compound  symmetry  functional  remark  result
Sn(101)/KPrO2(10-14) junction, fit 3  -  r²SCAN+rVV10  -  minimum distance across the interface d_min 2.10 angstrom; dipole-induced potential shift at the interface 1.84 eV
BaGeF6(11-20)/rhombohedral Al2O3(0001) interface  -  r²SCAN+rVV10 with HSE06 band edges  -  valence band offset of the film with respect to the substrate -1.84 eV; conduction band offset of the film with respect to the substrate -1.48 eV
YbIn(110)/TaN(11-20) (P-6m2) junction  -  r²SCAN+rVV10  -  interfacial work of separation 3.17 J m-2; minimum distance across the interface d_min 2.26 angstrom; contact potential difference -1.17 eV
Fm-3m Ag(111) on P63/mmc WSe2(0001)  -  r²SCAN+rVV10  this method failed a lab check: work of separation  interfacial work of separation 0.680 J m-2
CaZrO3(001)/PbZrO3(100) interface  -  r²SCAN+rVV10 with HSE06 band edges  -  valence band offset of the film with respect to the substrate -2.44 eV; conduction band offset of the film with respect to the substrate -0.337 eV
W deposited on Ga2AsP(001)  -  r²SCAN with HSE06 band edges  this method failed a lab check: a barrier's change between two contacts on one III–V crystal; this method failed a lab check: a barrier's change between two nitrides or other such compounds on Si or Ge  n-SBH 1.11 eV; p-SBH 0.696 eV
monolayer PdS2/NiAl(110) interface  -  r²SCAN+rVV10  the sheet didn't stay whole  rigid work of separation 1.88 J m-2; vertical distance between the monolayer and the surface 2.03 angstrom; contact work function 4.87 eV; change in vacuum level upon adsorption of the 2D material 0.532 eV
Cccm SrGa2Te4(110) on P63/mmc WSe2(0001), fit 2  -  r²SCAN+rVV10  -  interfacial work of separation 0.170 J m-2; minimum distance across the interface d_min 3.47 angstrom; dipole-induced potential shift at the interface -0.0651 eV
Ti(0001) contact on Ba4As2O(001)  -  r²SCAN+rVV10 with HSE06 band edges  this method failed a lab check: a barrier's change between two metals on one substrate  n-SBH -0.0583 eV; p-SBH 1.19 eV
BaBr2(101)/Si(111) interface  -  r²SCAN+rVV10 with HSE06 band edges  -  valence band offset of the film with respect to the substrate -2.40 eV; conduction band offset of the film with respect to the substrate 1.68 eV
NiB(010) contact on InGaZnO4(11-20)  -  r²SCAN+rVV10 with HSE06 band edges  this method failed a lab check: a barrier's change between two metals on one substrate  n-SBH 0.521 eV; p-SBH 2.47 eV
Pm-3m ZrRu(100) on P4/nmm BaHBr(001)  -  r²SCAN+rVV10 with HSE06 band edges  this method failed a lab check: a barrier's change between two metals on one substrate  n-SBH 1.60 eV; p-SBH 2.48 eV
SiC(110) (F-43m)/InAs(110) junction  -  r²SCAN+rVV10  -  interfacial work of separation 1.57 J m-2; minimum distance across the interface d_min 2.26 angstrom; dipole-induced potential shift at the interface 0.488 eV
CrN(100)/Mg2Si(110) junction  -  r²SCAN+rVV10  -  interfacial work of separation 1.18 J m-2; minimum distance across the interface d_min 1.85 angstrom; dipole-induced potential shift at the interface 0.141 eV
Fm-3m Au(111) on Pnma Ca2Si(001), fit 4  -  r²SCAN+rVV10 with HSE06 band edges  this method failed a lab check: a barrier's change between two metals on one substrate  n-SBH 0.561 eV; p-SBH 0.116 eV
hexagonal Si3N4(10-10)/K2SO4(001) interface  -  r²SCAN+rVV10 with HSE06 band edges  -  valence band offset of the film with respect to the substrate 3.12 eV; conduction band offset of the film with respect to the substrate 1.33 eV
Rh(111)/Ti-terminated PbTiO3(100) (tetragonal perovskite structure) interface  -  r²SCAN+rVV10  this method failed a lab check: a work of adhesion's change between two substrates  interfacial work of separation 1.70 J m-2; adhesion energy W_ad (capped at twice the metal's surface energy) 1.70 J m-2; contact angle θ 111 degrees
HfTiN2  P4/mmm  DFT (r2SCAN)  -  E_form -1.9 eV per atom
P42/mnm RuO2(110) on Cmc21 K2Se3(110)  -  r²SCAN+rVV10 with HSE06 band edges  this method failed a lab check: a barrier's change between two metals on one substrate  n-SBH 0.758 eV; p-SBH 0.726 eV
Ni2Ge(001) contact on BaO(100)  -  r²SCAN+rVV10 with HSE06 band edges  this method failed a lab check: a barrier's change between two metals on one substrate  n-SBH 0.919 eV; p-SBH 2.31 eV
CdLu electrode on amorphous Al2O3  -  DFT (r2SCAN)  a learned potential made the glass; this method failed a lab check: effective work function on HfO₂  effective work function 3.43 eV
Mg3Si electrode on amorphous HfSiO4  -  r²SCAN with HSE06 band edges  a learned potential made the glass; doubtful  p-SBH 5.21 eV
YF3(101)/CdCl2(0001) interface  -  r²SCAN+rVV10 with HSE06 band edges  -  valence band offset of the film with respect to the substrate -1.87 eV; conduction band offset of the film with respect to the substrate 3.58 eV
Pm-3m RbAu(100) on I4/m Ga2Te5(121), fit 2  -  r²SCAN+rVV10  -  interfacial work of separation 0.938 J m-2; minimum distance across the interface d_min 2.45 angstrom
Dy2O3(110)/GeAsSe(001) interface  -  r²SCAN+rVV10 with HSE06 band edges  4f levels left out  valence band offset of the film with respect to the substrate -0.210 eV; conduction band offset of the film with respect to the substrate 3.00 eV
R3m BaTiO3(11-20) on I-42d CuInS2(110)  -  r²SCAN+rVV10 with HSE06 band edges  -  valence band offset of the film with respect to the substrate -2.47 eV; conduction band offset of the film with respect to the substrate 0.00987 eV
Pm-3m ScAl3(111) on P63/mmc LiNbO2(0001)  -  r²SCAN+rVV10  -  minimum distance across the interface d_min 2.92 angstrom; dipole-induced potential shift at the interface 2.71 eV
WS2(0001)/GaSb(111)A interface  -  r²SCAN+rVV10 with HSE06 band edges  -  valence band offset of the film with respect to the substrate -1.07 eV; conduction band offset of the film with respect to the substrate -0.179 eV
YGe3(021)/SiGe(110) junction  -  r²SCAN+rVV10  this method failed a lab check: work of separation  interfacial work of separation 1.77 J m-2
P63/mmc AuSn(0001) on Pmc21 AlGaN2(100) [wurtzite (11-20)]  -  r²SCAN+rVV10  -  minimum distance across the interface d_min 2.15 angstrom; dipole-induced potential shift at the interface -0.0574 eV
Na(110)/W2C(111) (ζ-Fe2N structure) interface  -  r²SCAN+rVV10  -  interfacial work of separation 1.54 J m-2; adhesion energy W_ad (capped at twice the metal's surface energy) 0.526 J m-2; contact angle θ 0 degrees; interface distance d_int 1.87 angstrom
interface of CdZnO (25% Cd) with ZnO on ZnO(10−10)  -  HSE06 + SOC  -  conduction band offset of the second layer with respect to the first layer 0.531 eV; calculated energy gap of the first layer 1.92 eV; calculated energy gap of the second layer 2.47 eV